Cr1 P1 S4, sheet / GGA-PBEsol / ionization energy 5.6 eV
W2Se3S, sheet / HSE (remark: doubtful) / ionization energy 5.8 eV
Pt3 S2 Se3 Te1, sheet / PBE0@PBE / ionization energy 6.4 eV
GaTe, sheet / GGA-PBEsol / ionization energy 5.3 eV
Ba1 Ge1 O2, sheet / GGA-PBE / ionization energy 3.0 eV
In1 Sb1 Te3, sheet, -1.5% biaxial strain in its plane / PBEsol+D3+SOC (remark: doubtful) / ionization energy 4.6 eV
O4 W1 Zn1, sheet, +2% biaxial strain in its plane / GGA-PBEsol / ionization energy 7.6 eV
MoS2, sheet / r²SCAN / ionization energy 6.1 eV
SnO, sheet / SCAN / ionization energy 5.7 eV
ordered BaSn0.5Ge0.5Se2, sheet / DFT-LDA (remark: doubtful) / ionization energy 3.4 eV
S1 Sc6 Se4 Te4, sheet / PBEsol0 / ionization energy 6.3 eV
ordered WSe1.5Te0.5, sheet, -3% uniaxial strain in its plane, at right angles to a shortest lattice vector / GGA-PBEsol (remark: doubtful) / ionization energy 5.2 eV
In2 S4 Zn1, sheet / HSE06+D3(BJ) (remark: doubtful) / ionization energy 4.3 eV
Bi4 Hg1 Sn1 Te8, sheet / GGA-PBEsol (remark: doubtful) / ionization energy 5.2 eV
Ga1 Te2 Tl1, sheet / GGA-PBEsol (remark: doubtful) / ionization energy 4.7 eV
LaYGeI2, sheet, -1.5% biaxial strain in its plane / HSE06@PBE (remark: doubtful) / ionization energy 4.9 eV
Mo1 O8 V2, sheet / HSE (remark: doubtful) / ionization energy 9.4 eV
ordered Sn0.5Ge0.5Sb2Te4, sheet, -0.8% uniaxial strain in its plane, at right angles to a shortest lattice vector / HSE (remark: doubtful) / ionization energy 5.3 eV
O1 Pb1, sheet / GGA-PBE / ionization energy 4.6 eV
Pt3 S5 Se1, sheet / RPBE (remark: doubtful) / ionization energy 6.1 eV
Al1 Ga5 Se6, sheet, -1.5% biaxial strain in its plane / HSE06@PBE (remark: doubtful) / ionization energy 6.3 eV
ordered In0.5Ga0.5S, sheet / HSE (remark: doubtful) / ionization energy 7.1 eV
Mg1 O2 Pb1, sheet, +1.5% biaxial strain in its plane / PBE+D3 (remark: doubtful) / ionization energy 4.2 eV
Hf1 S2 Se2 Sn1, sheet, +0.5% uniaxial strain along a shortest lattice vector / HSEsol (remark: doubtful) / ionization energy 6.4 eV